Computed values

r²SCAN+D4 predicts that Cl substituting for Se (3-fold site) in Cs2BaCd2Se4 [C2/m] (1 in 12) has a net spin magnetization integrated over the cell of 1 μ_B and a maximum local spin moment of 0.157 μ_B. PBEsol predicts that V_{H} (q = 0) (site 2 of 2) in orthorhombic BaH4P2O8 (60 atoms per supercell) (remark: doubtful: the cell isn't fully relaxed) has a net spin magnetization integrated over the cell of 1 μ_B and a maximum local spin moment of 0.409 μ_B. PBEsol predicts that V_{Ti} (q = 0) in MnTi2Ba3O9 [#164] (30 atoms per supercell) has a net spin magnetization integrated over the cell of 2 μ_B and a maximum local spin moment of 1.390 μ_B. PBEsol predicts that Hf_{Zn} in sphalerite zinc telluride (12.5% Hf substitution) (remark: doubtful: the moment doesn't fit the electron count, so bands are partly filled on this k-mesh) has a net spin magnetization integrated over the cell of 1.157 μ_B and a maximum local spin moment of 0.502 μ_B. r²SCAN+D3(BJ)-ATM predicts that V_{S} (q = 0) (site 2 of 5) in Zr2Hf2S5Se3 [#156] (36 atoms per supercell) (remark: doubtful: the moment doesn't fit the electron count, so bands are partly filled on this k-mesh) has a net spin magnetization integrated over the cell of 1.74 μ_B and a maximum local spin moment of 0.256 μ_B. PBEsol gives Se_{Br} (6-fold site) in BaLi2CsBr5 [#123] (sublattice concentration 1/20) a net spin magnetization integrated over the cell of 1 μ_B and a maximum local spin moment of 0.534 μ_B. BLYP predicts that Pb_{Tl} (site 1 of 2) in Tl2NaKBr4 [#10] (sublattice concentration 1/8) has a net spin magnetization integrated over the cell of 1 μ_B and a maximum local spin moment of 0.529 μ_B. r2SCAN gives Rh_{Si} in ZrSiO4 (zirconium(IV) silicate) [#141] (sublattice concentration 1/6) a net spin magnetization integrated over the cell of 1 μ_B and a maximum local spin moment of 0.506 μ_B. DSH predicts that Ti_{Sc} in BiScSe3 [#160] (25% Ti substitution) has a net spin magnetization integrated over the cell of 1 μ_B and a maximum local spin moment of 0.922 μ_B. BEEF-vdW predicts that Pt_{Ni} (next to 4 Ir and 8 Ni) in CuNi6Ir [#123] (sublattice concentration 1/24) (remark: doubtful) has a net spin magnetization integrated over the cell of 14.86 μ_B. r2SCAN gives N_{O} (site 2 of 2) in In2MgGeO6 [#146] (sublattice concentration 1/24) a net spin magnetization integrated over the cell of 1 μ_B and a maximum local spin moment of 0.670 μ_B. PBEsol gives Sb_{Zn} (site 3 of 3) in Zn6CdS7 [#5] (sublattice concentration 1/12) (remark: doubtful) a net spin magnetization integrated over the cell of 0.500 μ_B and a maximum local spin moment of 0.146 μ_B. PBEsol+D3(BJ) predicts that Al_{Hg} (site 3 of 3) in Hg3Cd3S5Te [#156] (sublattice concentration 1/9) (remark: doubtful) has a net spin magnetization integrated over the cell of 0.000 μ_B and a maximum local spin moment of 0.000 μ_B. rVV10 gives As_{O} in LiRbO [#62] (sublattice concentration 1/8) a net spin magnetization integrated over the cell of 0.999 μ_B and a maximum local spin moment of 0.295 μ_B. PBEsol predicts that Ti substituting for Zn (site 1 of 3) in 6H-ZnS [P63mc] (1 in 18) has a net spin magnetization integrated over the cell of 1.927 μ_B and a maximum local spin moment of 1.363 μ_B. PBEsol predicts that Sr_{Na} in NaBTiO4 [#82] (sublattice concentration 1/5) has a net spin magnetization integrated over the cell of 1 μ_B and a maximum local spin moment of 0.269 μ_B.